First-principles data

otherwise H-covered Ge(001)-2×1, reaction Si2Cl6(g) → SiCl3* + SiCl3* (dissociative adsorption) at the two atoms of one dimer (bare Ge and bare Ge), 2.56 nm² cell / transition-state theory on rev-vdW-DF2//r2SCAN+rVV10 (remark: r2SCAN+rVV10 missed its lab check on barriers; a higher saddle may lie on the way; a lower path may exist; other bonds change too) / log10 of the reaction rate per free site in s⁻¹ from the gas at 1 Torr and 300 °C -3.8 / log10 of the reaction rate per free site in s⁻¹ from the gas at 1 Torr and 400 °C -3.2 / log10 of the reaction rate per free site in s⁻¹ from the gas at 1 Torr and 500 °C -2.7